orthorhombic PdPb₂Zn (No. 25) by GGA-PBEsol (remark: doubtful) => mean Fermi velocity ⟨vF⟩ 8.240 10⁵ m/s